Computed values

Q: What does ωB97M-V//r²SCAN+rVV10 with a CCSD(T) cluster correction give for the reaction H2(g) + Cl* → H* + HCl(g) (exchange with a surface group; the two bonds swap partners) at a surface Si atom that is rebonded to a step on stepped Cl-covered Si(001)-(2×1) with SB steps of the rebonded type (A = 4.73 nm² per surface cell) (remark: not checked against measurements)?
A: The precursor-state adsorption energy before reaction (negative = bound) is -0.13 eV, the reaction energy from separated reactants to separated products is 0.68 eV and the energy of reaction from isolated reactants to adsorbed products, before any product desorbs is 0.71 eV.

Task: estimate the RPBE//r²SCAN+rVV10 result for the reaction O-SiMe3* + ZrCp(NMe2)3 → O-Zr(C5H5)(NMe2)2* + SiMe3(NMe2) (inhibitor's displacement; following O-H* + SiMe3(NMe2) → O-SiMe3* + HNMe2; the grafted Si is bonded to one O of the surface) on α-cristobalite SiO2(101) with 4.9 single Si-OH groups per nm² (A = 1.63 nm² per surface cell) (remark: not checked against measurements).
Answer: precursor-state adsorption energy before reaction (negative = bound) 0.52 eV, reaction energy from separated reactants to separated products -0.13 eV, reaction energy ΔE, separated reactants → separated products, at the most favorable site found -0.21 eV and energy of reaction from isolated reactants to adsorbed products, before any product desorbs 2.63 eV

Task: estimate the r²SCAN+rVV10 result for the etch step (*Si)2(*SiH)GeH + HF(g) → (*Si)(*SiH)GeHF + *SiH (HF breaking the Ge-Si back bond) on H-terminated Si0.5Ge0.5(100)-(2×1) surface with one H per dimer atom (1.22 nm² cell, Ge site starting with one 1.54 Å bond to H and 2.40, 2.41 and 2.44 Å bonds to Si) (remark: not checked against measurements; one random arrangement of the alloy).
Answer: adsorption energy of the unreacted molecule (negative = exothermic) -0.23 eV and ΔE_rxn (separated reactants → product) 0.26 eV

Q: What does HSE06-D3(BJ)//r²SCAN+rVV10 with a CCSD(T) cluster correction give for the reaction Si2H6(g) → Si2H5* + H* (dissociative adsorption) at two bonded surface atoms (bare Ge and bare Ge) on hydrogen-passivated germanium (110) surface outside the reaction site (A = 1.36 nm² per surface cell) (remark: not checked against measurements)?
A: The precursor-state adsorption energy before reaction (negative = bound) is -0.51 eV and the reaction energy ΔE, separated reactants → product is -1.82 eV.